diamond (C), oxygen substitutional complexed with an oxygen substitutional (O(C)–O(C)), C2h center carrying a charge of -2; r²SCAN; mean O–C bond length over 2 bonds for the other of the two O atoms in the defect 1.363 Å; average distance between one of the two defect O atoms and 2 neighboring C atoms 1.363 Å; total spin moment m_spin 0 μ_B